At the HSE06 level, an added C atom (bonded to 3 C at 1.48 to 1.56 Å; 1.0 Å into the 4H-SiC from the interface) at interstitial C (charge -1; spin moment 1 μB; 0.9 Å into the 4H-SiC from the interface) in a stack of SiO2 on (1-100)-oriented SiC (4H polytype) (remark: one small model of the interface; includes a wider rearrangement of the stack; atoms move off their sites) shows a ground-state C partial charge from intrinsic atomic orbitals of -0.05 e.